OsOBr2 (space group Immm, no. 71), on the lattice of OsOCl2 / rVV10 / D(E) averaged from about 0.2 eV below to about 0.2 eV above EF 0.251 states/eV per atom / average vF 7.251 10⁵ m/s
Zr2AuAg (space group I4/mmm, no. 139) / PBEsol / D(E) averaged from about 0.2 eV below to about 0.2 eV above EF 0.992 states/eV per atom / average vF 5.164 10⁵ m/s / isotropic shear modulus μ (Hill approximation) 39.17 GPa / Young's modulus (Voigt–Reuss–Hill average) 106.8 GPa / C11 155.5 GPa / C12 101.6 GPa
BaMg4Ge3 (space group P4/mmm, no. 123) / LDA / D(E) averaged from about 0.2 eV below to about 0.2 eV above EF 0.184 states/eV per atom
yttrium dicarbide (space group C2/m, no. 12) / LDA / D(E) averaged from about 0.2 eV below to about 0.2 eV above EF 0.119 states/eV per atom
MoNbRuCu (space group P2/m) / optB88-vdW / D(E) averaged from about 0.2 eV below to about 0.2 eV above EF 0.732 states/eV per atom / average vF 4.514 10⁵ m/s
Rh2AlB2 (space group I4/mmm, no. 139) / r²SCAN+D3(BJ)-ATM / D(E) averaged from about 0.2 eV below to about 0.2 eV above EF 0.329 states/eV per atom / intraband plasma frequency ωp (isotropic average) 4.218 eV / Drude ħω_p (ab-plane component) 4.763 eV / free-carrier plasma energy in the c direction 2.829 eV / orientationally averaged ρλ figure of merit 13.69 10⁻¹⁶ Ω m² / ρλ figure of merit for basal-plane transport 10.67 10⁻¹⁶ Ω m²
TiNi3Li2 (space group P4/mmm, no. 123), on the lattice of TiNi3Zn2 / r²SCAN / D(E) averaged from about 0.2 eV below to about 0.2 eV above EF 0.682 states/eV per atom / intraband plasma frequency ωp (isotropic average) 4.429 eV / Drude ħω_p (ab-plane component) 4.133 eV / free-carrier plasma energy in the c direction 4.967 eV / orientationally averaged ρλ figure of merit 10.04 10⁻¹⁶ Ω m² / ρλ figure of merit for basal-plane transport 10.18 10⁻¹⁶ Ω m²
ZrZnSi (space group P-6m2) / WC / D(E) averaged from about 0.2 eV below to about 0.2 eV above EF 0.151 states/eV per atom / average vF 4.425 10⁵ m/s